First-principles data

[LAK on r²SCAN geometries] non-crystalline InGaZnO4 formed by cooling at 270 kelvin per picosecond, O atom (bonded to 1 In, 1 Ga and 1 Zn; 3.45 Å from the defect) at interstitial H (charge -1; as a hydroxyl; nearest metals In at 2.7 Å, In at 2.8 Å, Ga at 3.2 Å, In at 3.5 Å and Zn at 3.5 Å) (remark: such values missed their lab check; a learned potential made the glass; it may ionize in a larger cell; metals trap two of the electrons, and in HSE06 such forms are almost never as stable as charge +1): electric quadrupole coupling constant C_Q of the O-17 nucleus = 5.38 MHz
[r²SCAN] a-GaZnO (Ga:Zn = 1:2), O atom (bonded to 1 Ga and 2 Zn; 3.24 Å from the defect) at interstitial H (charge -1; as H on metal; nearest metals Zn at 1.6 Å, Zn at 1.8 Å, Zn at 2.8 Å, Zn at 3.2 Å and Ga at 3.3 Å) (remark: such values missed their lab check; a learned potential made the glass; usually not the lowest form at this charge; includes a lasting rearrangement of the glass): electric quadrupole coupling constant C_Q of the O-17 nucleus = 4.26 MHz, quadrupolar asymmetry = 0.85
[LAK on r²SCAN geometries] amorphous indium gallium zinc oxide with an atomic ratio of In:Ga:Zn = 1:2:1, O atom (bonded to 1 In, 1 Ga and 1 Zn; 3.19 Å from the defect) at an O vacancy holding one H (charge -1; as H on metal; the missing O was bonded to 2 In and 1 Ga; nearest metals Ga at 1.6 Å, In at 1.9 Å, In at 2.3 Å, In at 3.2 Å and Zn at 3.3 Å) (remark: such values missed their lab check; a learned potential made the glass; metals trap two of the electrons, and in HSE06 such forms are almost never as stable as charge +1; the sign means little, as η is near 1): electric quadrupole coupling constant C_Q of the O-17 nucleus = -4.50 MHz
[r²SCAN] a-InZnO (In:Zn = 2:1), O atom (bonded to 3 In and 1 Zn; 2.90 Å from the defect) at interstitial H (charge -1; as H on metal; nearest metals Zn at 1.7 Å, In at 2.0 Å, Zn at 2.7 Å, In at 2.8 Å and In at 3.2 Å) (remark: such values missed their lab check; a learned potential made the glass; usually not the lowest form at this charge; the sign means little, as η is near 1): electric quadrupole coupling constant C_Q of the O-17 nucleus = -1.88 MHz, quadrupolar asymmetry = 0.94
[r²SCAN with semicore states] non-crystalline In2O3, O atom (bonded to 4 In at 2.10 to 2.53 Å), sample 1, generated by quenching, no defect introduced (remark: such values missed their lab check; a learned potential made the glass): electric quadrupole coupling constant C_Q of the O-17 nucleus = 4.76 MHz
[LAK on r²SCAN geometries] non-crystalline Ga2O3, O atom (bonded to 3 Ga; 3.67 Å from the defect) at an O vacancy holding one H (charge +1; as H on metal; the missing O was bonded to 3 Ga; nearest metals Ga at 1.9 Å, Ga at 2.2 Å, Ga at 2.3 Å, Ga at 3.3 Å and Ga at 3.7 Å) (remark: such values missed their lab check; a learned potential made the glass): electric quadrupole coupling constant C_Q of the O-17 nucleus = 5.17 MHz
[LAK on r²SCAN geometries] amorphous indium gallium zinc oxide with an atomic ratio of In:Ga:Zn = 4:2:3, O atom (bonded to 3 In; 2.73 Å from the defect) at interstitial H (charge -1; as H on metal; nearest metals In at 1.9 Å, In at 2.1 Å, In at 3.0 Å, Zn at 3.3 Å and Ga at 3.6 Å) (remark: such values missed their lab check; a learned potential made the glass; usually not the lowest form at this charge): electric quadrupole coupling constant C_Q of the O-17 nucleus = 4.71 MHz
[r²SCAN with semicore states] amorphous In-Ga-Zn oxide (In:Ga:Zn = 2:2:1), O atom (bonded to 1 In, 1 Ga and 1 Zn at 1.87 to 2.02 Å), defect-free, quenched sample 4 (remark: such values missed their lab check; a learned potential made the glass): electric quadrupole coupling constant C_Q of the O-17 nucleus = 5.42 MHz
[r²SCAN] amorphous indium gallium zinc oxide with an atomic ratio of In:Ga:Zn = 5:1:6, O atom (neighbours Ga at 1.88 Å (which has 4 O), In at 2.11 Å (5 O), In at 2.25 Å (6 O); 3.24 Å from the defect) at an O vacancy holding one H (charge -1; as H on metal; the missing O was bonded to 2 In and 2 Zn; nearest metals Zn at 2.0 Å, Zn at 2.1 Å, In at 2.1 Å, In at 2.3 Å and In at 3.7 Å) (remark: such values missed their lab check; a learned potential made the glass; metals trap two of the electrons, and in HSE06 such forms are almost never as stable as charge +1; includes a lasting rearrangement of the glass): electric quadrupole coupling constant C_Q of the O-17 nucleus = 2.52 MHz, quadrupolar asymmetry = 0.68
[LAK on r²SCAN geometries] a-GaZnO (Ga:Zn = 1:1), O atom (bonded to 2 Ga and 1 Zn; 3.07 Å from the defect) at interstitial H (charge -1; as H on metal; nearest metals Zn at 1.6 Å, Ga at 2.2 Å, Ga at 2.4 Å, Ga at 2.9 Å and Ga at 3.0 Å) (remark: such values missed their lab check; a learned potential made the glass; usually not the lowest form at this charge): electric quadrupole coupling constant C_Q of the O-17 nucleus = 5.12 MHz
[HSE06 on r²SCAN geometries] amorphous indium gallium zinc oxide with an atomic ratio of In:Ga:Zn = 2:1:1, O atom (bonded to 2 In, 1 Ga and 1 Zn at 1.92 to 2.56 Å), sample 1, generated by quenching, no defect introduced (remark: such values missed their lab check; a learned potential made the glass): electric quadrupole coupling constant C_Q of the O-17 nucleus = 3.85 MHz
[HSE06 on r²SCAN geometries] amorphous In-Ga-Zn oxide (In:Ga:Zn = 1:3:2), O atom (bonded to 2 Ga and 1 Zn; to 1 In, 2 Ga and 1 Zn without the defect; 2.58 Å from the defect) at an O vacancy holding one H (charge -1; as H on metal; the missing O was bonded to 2 In and 1 Ga; nearest metals Ga at 1.8 Å, In at 1.8 Å, In at 2.0 Å, Ga at 3.2 Å and Ga at 3.2 Å) (remark: such values missed their lab check; a learned potential made the glass; it may ionize in a larger cell; metals trap two of the electrons, and in HSE06 such forms are almost never as stable as charge +1): electric quadrupole coupling constant C_Q of the O-17 nucleus = 5.94 MHz
[LAK on r²SCAN geometries] amorphous In-Ga oxide (In:Ga = 3:1), O atom (of a hydroxyl; neighbours In at 2.13 Å (which has 6 O), In at 2.27 Å (6 O), In at 2.30 Å (6 O); H at 1.003 Å; 1.0 Å from the defect) at interstitial H (charge +1; as a hydroxyl; nearest metals In at 2.5 Å, In at 2.7 Å, In at 2.7 Å, In at 2.9 Å and In at 3.0 Å) (remark: such values missed their lab check; a learned potential made the glass; includes a lasting rearrangement of the glass): electric quadrupole coupling constant C_Q of the O-17 nucleus = -4.12 MHz, quadrupolar asymmetry = 0.52
[r²SCAN with semicore states] amorphous indium gallium zinc oxide with an atomic ratio of In:Ga:Zn = 3:1:1, O atom (bonded to 3 In and 1 Ga at 1.90 to 2.24 Å), sample 4, generated by quenching, no defect introduced (remark: such values missed their lab check; a learned potential made the glass): electric quadrupole coupling constant C_Q of the O-17 nucleus = -1.87 MHz
[r²SCAN with semicore states] amorphous indium gallium zinc oxide with an atomic ratio of In:Ga:Zn = 4:1:1, O atom (bonded to 2 In and 1 Ga at 1.85 to 2.05 Å), sample 2, generated by quenching, no defect introduced (remark: such values missed their lab check; a learned potential made the glass): electric quadrupole coupling constant C_Q of the O-17 nucleus = 4.45 MHz
[HSE06 on r²SCAN geometries] amorphous In-Zn oxide (In:Zn = 1:1), O atom (bonded to 2 In and 1 Zn; to 3 In and 1 Zn without the defect; 2.09 Å from the defect) at an O vacancy (charge +2; the missing O was bonded to 3 In and 1 Zn; nearest metals In at 2.1 Å, Zn at 2.5 Å, In at 2.6 Å, In at 2.6 Å and In at 3.5 Å) (remark: such values missed their lab check; a learned potential made the glass; includes a lasting rearrangement of the glass): electric quadrupole coupling constant C_Q of the O-17 nucleus = 4.91 MHz